First-principles data

a-SiO₂ with 4.1 F/nm², aniline adsorbed, 1.45 nm² slab cell, gas phase at 10 Pa by transition-state theory on r²SCAN+rVV10 (remark: not checked against measurements; one patch of a glass that a learned potential made; the slab has a lower form) => log₁₀ of the equilibrium fractional surface coverage of the undissociated molecule at 250 °C, reactions excluded -6.9
H/O/TiN(111) with a full O layer on the next-layer N sites and an H:O ratio of 1:3, H sitting on O, WF6 adsorbed, 0.93 nm² slab cell, gas phase at 10 Pa by transition-state theory on optB88-vdW//r²SCAN+rVV10 (remark: not checked against measurements; crowded by its periodic images; the adsorbed molecule is an ion) => log₁₀ of the equilibrium fractional surface coverage of the undissociated molecule at 250 °C, reactions excluded -3.2
bare W(110), tetrakis(tert-butoxo)hafnium adsorbed on a full inhibitor layer of 3-hexyne (bound by hexyne → C6H9* + ½ H2; 3.4 per nm²), 1.48 nm² cell, gas at 10 Pa by transition-state theory on optB88-vdW//r²SCAN+rVV10 (remark: not checked against measurements; with estimated vibrations) => log₁₀ of the equilibrium fractional surface coverage of the undissociated molecule at 250 °C, reactions excluded -7.0
a-Al₂O₃ with a surface OH coverage of 7.2 per nm², MoO2Cl2 adsorbed on a full inhibitor layer of butyl(dimethylamino)dimethylsilane (bound by SiMe2(nBu)(NMe2) + H* → SiC6H15* + C2H7N; 2.7 per nm²), 1.11 nm² slab cell, gas phase at 10 Pa by transition-state theory on ωB97M-V//r²SCAN+rVV10 (remark: not checked against measurements; one patch of a glass that a learned potential made; the slab has a lower form; with estimated vibrations) => log₁₀ of the equilibrium fractional surface coverage of the undissociated molecule at 400 °C, reactions excluded -9.7
β-Si₃N₄(0001) slab carrying 6.0 OH and 6.0 NH surface groups per nm², RuO4 adsorbed, 1.50 nm² slab cell, gas phase at 10 Pa by transition-state theory on optB88-vdW//r²SCAN+rVV10 (remark: not checked against measurements; the slab has a lower form) => log₁₀ of the equilibrium fractional surface coverage of the undissociated molecule at 250 °C, reactions excluded -7.7
clean Cu(111) surface, HfCl4 adsorbed on a full inhibitor layer of 1,2,4-triazole (bound by triazole → C2H2N3* + ½ H2; 5.4 per nm²), less one molecule per cell,, 1.48 nm² slab cell, gas phase at 10 Pa by transition-state theory on r²SCAN+rVV10 (remark: not checked against measurements; the inhibitors move aside, over an unknown barrier; with estimated vibrations) => log₁₀ of the equilibrium fractional surface coverage of the undissociated molecule at 250 °C, reactions excluded 0.0
amorphous HfO2 with 6.7 OH per nm², tricarbonyl(trimethylenemethane)ruthenium adsorbed on a full inhibitor layer of 3-hexyne (bound by hexyne + H* → C6H11*; 2.5 per nm²), 1.19 nm² cell, gas at 10 Pa by transition-state theory on r²SCAN+rVV10 (remark: not checked against measurements; one patch of a glass that a learned potential made; with estimated vibrations) => log₁₀ of the equilibrium fractional surface coverage of the undissociated molecule at 250 °C, reactions excluded -8.5
clean Mo(110) surface, TaCl5 adsorbed on a full inhibitor layer of (dimethylamino)trimethylsilane (bound by SiMe3(NMe2) → SiC5H14N* + ½ H2; 2.0 per nm²), 1.54 nm² slab cell, gas phase at 10 Pa by transition-state theory on rev-vdW-DF2//r²SCAN+rVV10 (remark: not checked against measurements; with estimated vibrations) => log₁₀ of the equilibrium fractional surface coverage of the undissociated molecule at 400 °C, reactions excluded -8.7